| compound | space group | case | theory | result |
|---|---|---|---|---|
| hexagonal LaB2 | P6/mmm | - | GGA-PBEsol | lowest optical phonon at the zone centre (negative if imaginary) 283.2 cm⁻¹ |
| TaVO4 | Cmmm | - | SevenNet-l3i5 (machine-learned potential) | volume 11.5 Å³/atom |
| MgSn3Cd2O6 | P4mm | at 3 GPa | PBE+D3(BJ) | lattice constant a 3.958 Å; lattice constant c 11.56 Å; density 6.428 g/cm³; mean distance to the nearest neighbour 2.171 Å; shortest distance from Sn to its first shell of neighbours 2.242 Å; longest distance from Sn to its first shell of neighbours 2.279 Å |
| orthorhombic iron(III) niobate | F222 | - | r²SCAN | largest spin moment on one atom 3.830 μB |